zinc-blende GaP (F-43m), S on P's site next to a vacancy of Ga, charge -2, atom: Ga with 1 S at 2.35 Å and 3 P at 2.36 Å, 2.3 Å from the defect
functional: r2SCAN
Ga Bader charge q (ground state): 0.88 e
shift in the QTAIM atomic charge of Ga from its value in the defect-free crystal: 0.08 e